First-principles data

When the reaction B-C + HBr → B-Br + H-C of one molecule with one B-C bond in non-crystalline SiBCN with 8 atom % H (represented by Si28B24N54C8H10) (at one 1.61 Å bond picked for a low transition state and for a low product, with the attacked B bonded to 2 N and 1 C, and the leaving C to 4 B at angles of 109°, 111° and 118° to the bond, at the transition state) is calculated with r2SCAN+rVV10 (remark: the glass is a bond-switching model), the imaginary wavenumber with the rest of the glass held still is 1011 cm-1, the distance from the attacked B to the leaving C is 1.84 Å, the distance from the attacked B to the molecule's Br is 2.46 Å, the distance from the molecule's Br to the transferred H is 1.79 Å and the distance from the leaving C to the transferred H is 1.71 Å. We ran r2SCAN+rVV10 on the reaction Si-CH3 + CH3OH → Si-OCH3 + CH4 of one molecule with one Si-CH3 bond in a-SiC:H (42 at.% H, Si40C44H60) (at one 1.89 Å bond picked for a low product, with the attacked Si bonded to 4 C, and the leaving C to 3 H and 1 Si at angles of 104°, 109° and 122° to the bond, at the transition state) (remark: the glass is a bond-switching model) and found that its imaginary wavenumber with the rest of the glass held still is 883 cm-1, its distance from the attacked Si to the leaving C is 2.34 Å, its distance from the attacked Si to the molecule's O is 2.07 Å, its distance from the molecule's O to the transferred H is 1.15 Å and its distance from the leaving C to the transferred H is 1.38 Å.